First-principles data

## β-Ge2Mo, Au at the Mo position (Au_Mo), 1-in-16 replacement
PET-OMat-S (machine-learned potential) results
substitutional energy: 2.36 eV

## AsCsK2O4 (I-42m), (1 0 0) surface plane, 6.4 Å thin film
r2SCAN meta-GGA results
computed minimum direct energy gap: 3.677 eV

## GeMgO6Sc2 (R3), neutral native O interstitial (O_i), vs. pure elements, 40 atoms/cell
WC results
remark: doubtful: it includes the strain energy of another functional's geometry
E_form: 1.53 eV

## GaHRbSb (P3m1), (11-20) surface plane, 8.7 Å thin film
r2SCAN+D4 results
CBM depth below vacuum: 2.50 eV

## NbRh3 (Pm-3m), Ta substituting for Rh, 16.7% Ta
DFT (PBEsol) results
unit-cell parameter a: 3.896 Å
average distance from the dopant site to its 12 nearest neighbors: 2.755 Å
change in average atomic volume: 3.969 %

## AsSb2Te2 (C2/m)
DFT-LDA results
remark: doubtful: it includes the strain energy of another functional's geometry
formation enthalpy: -0.01 eV per atom

## GeHfTi (I4/mmm), neutral interstitial B atom (B_i), vs. pure elements, 30 atoms/cell
HSE06 hybrid DFT results
remark: doubtful: it includes the strain energy of another functional's geometry
E_form: -0.73 eV

## Cu2O3Sr (Cmmm), Sc at the Cu position (Sc_Cu), 1-in-12 replacement
r2SCAN meta-GGA results
density of states within about 0.4 eV of the Fermi energy: 0.301 states/eV per atom

## Cu8Ti (I4/mmm), Mn at the Cu position (Mn_Cu) (next to 10 Cu and 2 Ti), 1-in-24 replacement
r2SCAN meta-GGA results
density of states within about 0.4 eV of the Fermi energy: 0.612 states/eV per atom
spin polarization near EF: -18.77 %
largest local spin magnetic moment μ_spin: 3.579 Bohr magnetons

## Cd2PbSe4Zn (Cm), (0 1 0) surface plane, 10.6 Å thin film
HSEsol results
remark: doubtful: it includes the strain energy of another functional's geometry
γ_surf: 0.20 J/m^2

## MoN6Ta2W3 (P3m1)
WC results
density of states within about 0.4 eV of the Fermi energy: 0.624 states/eV per atom

## B4Gd (P4/mbm), C at the B position (C_B) (site 3 of 3), 1-in-32 replacement
HSE06 hybrid DFT results
density of states within about 0.4 eV of the Fermi energy: 0.102 states/eV per atom
spin polarization near EF: -7.25 %
net spin magnetic moment per cell: 56.19 Bohr magnetons
largest local spin magnetic moment μ_spin: 7.019 Bohr magnetons